First-principles data

In experiments on NdNi4B (phase not stated), the saturation moment per atom is 0.283 μB.
Q: What does DFT (r2SCAN) give for hexagonal NdNi4B (P6/mmm, No. 191) (remark: 4f moments left out)?
A: The magnetization M is 0.0 μB/atom.

Task: estimate the DFT (r2SCAN) result for Heusler Ni2ZrAl.
Answer: magnetization M 0.0 μB/atom

Task: estimate the DFT (r2SCAN) result for Sc4Pb2C (I4/mmm).
Answer: magnetization M 0.0 μB/atom

Task: estimate the r2SCAN+rVV10 result for tetragonal K3BC2N2 (I4/mmm, No. 139).
Answer: magnetization M 0.0 μB/atom